First-principles data

Task: estimate the PBE result for a neutral vacancy on the Ti sublattice (VTi) (site 2 of 3) in Ba2SrTi3O9 (space group P4mm, tetragonal) (30-atom supercell).
Answer: mean radial shift ⟨Δr⟩ of the defect's first neighbours (negative if inward) 0.128 angstrom and maximum displacement of a host atom from its unrelaxed position 0.468 angstrom

Task: estimate the LDA result for a neutral vacancy on the P sublattice (VP) in 2H-GaP (36-atom supercell).
Answer: mean radial shift ⟨Δr⟩ of the defect's first neighbours (negative if inward) -0.187 angstrom and maximum displacement of a host atom from its unrelaxed position 0.328 angstrom

Q: What does PBEsol give for a neutral vacancy on the Si sublattice (VSi) (site 3 of 5) in Ge3Si5 (space group P3m1, trigonal) (32-atom supercell)?
A: The mean radial shift ⟨Δr⟩ of the defect's first neighbours (negative if inward) is -0.124 angstrom and the maximum displacement of a host atom from its unrelaxed position is 0.290 angstrom.

Task: estimate the r2SCAN result for a neutral vacancy on the N sublattice (VN) (site 1 of 2) in Ga2NP (space group P3m1, trigonal) (32-atom supercell).
Answer: mean radial shift ⟨Δr⟩ of the defect's first neighbours (negative if inward) 0.005 angstrom and maximum displacement of a host atom from its unrelaxed position 0.285 angstrom